First-principles data

Within rev-vdW-DF2, Nb3 cluster on H-terminated Si(111) (one H per top Si atom) (lowest form found, including any reaction with the surface) (remark: the same calculation in r2SCAN+rVV10 missed its lab check; it reacts with the surface, and a lower structure may well be missing) is found to have an Eb = [n E_adatom/slab − E_cluster/slab − (n − 1) E_slab]/n of 1.41 eV.